With hybrid DFT (HSE06), we obtain for V2Ru3Cu (P4/mmm) a frequency of the lowest Γ-point optical mode (negative values denote imaginary frequencies) of 113.2 cm^-1.
Calculations on NbRu₂Ga (Fm-3m, No. 225) (using the VRu₂Ga cell parameters) with DFT-PBEsol yield a frequency of the lowest Γ-point optical mode (negative values denote imaginary frequencies) of 231.3 cm^-1.